* SnHfO4(110) (I41md), 7.3 Å film: PBE ionization energy 7.74 eV
* Al2SeS (P-3m1), sheet, 2 layers: HSE06@PBE ionization energy 6.30 eV
* InSbTe3 (R3m), sheet, 1 layer: PBE+D3(BJ) (remark: doubtful) ionization energy 4.78 eV
* LiBGeO4(100) (I-4), 9.1 Å film: HSE06@PBE ionization energy 8.56 eV
* gallium(II) sulfide (P63mc), sheet, 1 layer: r2SCAN+D3(BJ) ionization energy 6.57 eV [lab value: GaS (P63/mmc): ionisation energy = 6.5 eV]
* In2PAs (R3m), (11-20) surface, 4.2 Å film: r2SCAN+D4 ionization energy 5.44 eV
* Hg2SSe(110) (Pmc21), 11.0 Å film: LDA ionization energy 5.61 eV
* Sn2CGe(11-20) (R3m), 6.0 Å film: RPBE ionization energy 4.25 eV
* wurtzite BeO (P63mc), (11-20) surface, 5.4 Å film: PBE ionization energy 7.07 eV
* antimony triselenide, sheet: PBE+D3(BJ) ionization energy 5.38 eV
* La2Si3N4O3 (P-421m), (100) surface, 11.7 Å film: PBEsol ionization energy 4.08 eV
* ScInN2(11-20) (R-3m), 6.5 Å film: B3LYP ionization energy 4.92 eV
* Hf2ZrSe6 (C2/m), sheet, 2 layers: r2SCAN+D3(BJ)-ATM ionization energy 5.79 eV
* GeSb2Se4 (R3m), sheet, 1 layer: optB88-vdW (remark: doubtful) ionization energy 5.14 eV
* indium monoselenide (R3m), sheet, 3 layers: HSE06@PBE ionization energy 5.81 eV
* InGa5As6 (P31m), (10-10) surface, 18.2 Å film: PBEsol ionization energy 4.90 eV